Crystal; Symmetry; Case; Theory; Remark; E_form [eV]
ordered In0.5Ga0.5As; #156; neutral As antisite on the In site, pure-element reservoirs, 36-atom supercell; r²SCAN; doubtful: it includes the strain energy of another functional's geometry; 1.81
S2 Se2 Sn1 Zr1; #6; neutral Li interstitial defect, pure-element reservoirs, 24-atom supercell; PBE+D3(BJ); -; -2.54
N1 W1; #156; neutral N vacancy, 36-atom cell, N-rich growth conditions; r²SCAN+D3(BJ); -; 1.71
In5Ga3Se5S3; P1; neutral Ga vacancy (site 1 of 3), 32-atom cell, from the pure elements; PBE+D3(BJ); -; 2.61
ordered In0.5Al0.5P; #115; neutral P vacancy (next to 4 Al), pure-element reservoirs, 32-atom supercell; LDA; doubtful: it includes the strain energy of another functional's geometry; 4.35
Ni1 Pd1 Si2; #26; neutral O interstitial defect, pure-element reservoirs, 32-atom supercell; PBE; -; 0.11
O2 Pb1 Sn1; #25; neutral O vacancy (next to 1 Pb and 3 Sn), pure-element reservoirs, 24-atom supercell; SevenNet-l3i5 (machine-learned potential); doubtful: it includes the strain energy of another functional's geometry; 3.53
Li1 Zn1; #123; neutral Li vacancy, 32-atom cell, Zn-rich growth conditions; PBE; doubtful: it includes the strain energy of another functional's geometry; 0.57